According to vdW-DF-cx, Cd2ZnSSe2 (Cmc21) (+2.4% uniaxial strain along [100], other dimensions held) has an effective mass of electrons of 0.09 m_e.
At the PBEsol level, BaAg2ZrTeS2Se (P1) (remark: doubtful) shows an effective mass of electrons of 0.69 m_e.
According to HSE06, monoclinic Sc2TlInSe4 (P2/m) (remark: doubtful) has an effective mass of electrons of 0.86 m_e.
According to PBEsol, orthorhombic YHfNO2 (I2_12_12_1) has an effective mass of electrons of 0.54 m_e.
At the PBEsol level, IrAlF6 (R-3) shows an effective mass of electrons of 3.15 m_e.
According to PBEsol, orthorhombic PbMg2Se2Te (Immm) has an effective mass of electrons of 0.30 m_e.
At the GLLB-SC level, orthorhombic SiO2 (P2_12_12_1) (+2% biaxial strain in the (010) plane) shows an effective mass of electrons of 0.59 m_e. In the lab, SiO2 (amorphous) shows an electron mass of 0.5 m_e (film, tunnelling effective mass, thermally grown thin oxide, Fowler-Nordheim tunnelling).
At the r2SCAN level, orthorhombic Cd4MgHgBe2Te8 (Imm2) (+3.6% shear strain between [001] and [010]) shows an effective mass of electrons of 0.12 m_e.
According to r2SCAN, Fr2ZrH6 (P-3m1) (remark: doubtful) has an effective mass of electrons of 1.39 m_e.
According to EV93, rhombohedral CaSiF6 (R-3) has an effective mass of electrons of 0.62 m_e.
At the PBEsol level, cubic Rb3CoH6 (Fm-3m) shows an effective mass of electrons of 0.69 m_e.
According to PBEsol, BaSnScNbO6 (R3m) has an effective mass of electrons of 0.99 m_e.
At the AM05 level, tetragonal Na3PO4 (I-42m) shows an effective mass of electrons of 0.50 m_e.
According to HSE06, cubic LuGaO3 (Pm-3m) has an effective mass of electrons of 0.47 m_e.
According to HSE06, monoclinic Ag3LaGa2O6 (C2/m) (-1% uniaxial strain along [100]) has an effective mass of electrons of 0.40 m_e.
At the HSE06 level, tetragonal Ag2ZnF4 (I4/mmm) shows an effective mass of electrons of 0.45 m_e.